Simulation summary

With GGA-PBE, we obtain for TaMoCo3Ni3 in Pm a calculated VBM–CBM gap of 0.00 eV.
With RPBE, we obtain for a sheet of Ge (remark: doubtful) a work function φ of 4.57 eV.
With r²SCAN, we obtain for IrCu3 in C2/m (remark: doubtful: it includes the strain energy of another functional's geometry) an E_f of 0.09 eV atom⁻¹.
Calculations on SnSi4 in Cm with WC (remark: doubtful: it includes the strain energy of another functional's geometry) yield an E_f of 0.09 eV atom⁻¹.
Calculations on Ba2TiRuO6 in Fm-3m with GGA-PBE yield an E_f of -2.44 eV atom⁻¹.
Calculations on CdHfNSb in P3m1 with HSEsol yield a calculated min. direct gap of 1.053 eV.
Calculations on BaHgPb in C2/m with PBE+D3 yield a N(E) within ~0.2 eV of EF of 0.257 states/eV per atom.
With HSE06@PBE, we obtain for MgZn5Se3Te3 in P3m1 ([11-20], [0001] shear strain component = +2.25%) a calculated VBM–CBM gap of 1.54 eV.